Computed values

Crystal & Symmetry & System & Theory & Nearest-neighbor B-Zn distance (charge state +1) [Å] & B dopant offset from the lattice site at q = +1 [Å] & Nearest-neighbor B-Zn distance (charge state 0) [Å] & B dopant offset from the lattice site at q = 0 [Å] & Nearest-neighbor B-Zn distance (charge state -1) [Å] & B dopant offset from the lattice site at q = -1 [Å] \\
\hline
zinc-blende ZnSe & F-43m & B on Se's site & DD-RSH-CAM & 2.09 & 0.71 & 2.09 & 0.46 & 2.10 & 0.10 \\